With r²SCAN+SOC, we obtain for a niobium-for-zirconium substitution in ZrHfN [Pmn21] (sublattice concentration 1/8) (remark: doubtful: it includes the strain energy of another functional's geometry) a ΔE_sub of 0.54 eV.
Calculations on a neutral platinum vacancy defect in PtMg2Li [Fm-3m] (32-site supercell) with r2SCAN meta-GGA yield a mean outward displacement of first-shell atoms from the defect site of 0.048 Å and a max. displacement of host atoms of 0.102 Å.
Calculations on Ag substituting for Cd (site 2 of 2) in CdHgZnS3 [P3m1] (25% Ag) with DFT (PBEsol) (remark: doubtful) yield a total spin moment per cell of 0.001 μB and a largest on-site spin moment of 0.000 μB.
With DFT-LDA, we obtain for Al2NP [R3m] a GH of 50.27 GPa, a Young's modulus (Voigt–Reuss–Hill average) of 132.0 GPa, a C11 of 177.2 GPa, a C12 of 82.74 GPa and a C13 of 67.96 GPa.
Calculations on lithium bismuthate [R-3] with SevenNet-l3i5 (machine-learned potential) yield a C44 of 4.77 GPa, a frequency of the highest optical mode at Γ in the computed cell of 578.1 cm-1 and a Voigt-Reuss-Hill Poisson ratio ν_VRH of 0.379.
With MACE-MPA-0 (machine-learned potential), we obtain for GeCO4 [P1] a bulk modulus B0 of 49 GPa.
Calculations on neutral arsenic on the nitrogen site in Al3N2As [Imm2] (30-site supercell) with DFT (PBE) yield a mean density of states in a window of roughly ±0.4 eV centred on EF of 0.132 states/eV per atom.
With HSE06 hybrid DFT, we obtain for an isolated sheet of GaInSeTe (remark: doubtful) an ionization potential (IP) of 6.20 eV.